First-principles data

Formula & Symmetry & System & Theory & Result \\
\hline
Ag3PtCu2Al2 & Fmmm & - & DFT (r2SCAN) & formation energy -0.18 eV per atom \\
monoclinic Cs2 I4 In1 Li1 & P2/m, no. 10 & - & DFT (PBEsol) & formation energy -1.28 eV per atom \\
orthorhombic C1 Ge7 & Amm2, no. 38 & - & hybrid DFT (HSE06) & bulk modulus 83 GPa \\
tetragonal Al2 In1 N3 & I-4m2, no. 119 & at 5 GPa & PET-OMat-S (machine-learned potential) & volume 11.9 Å³ per atom \\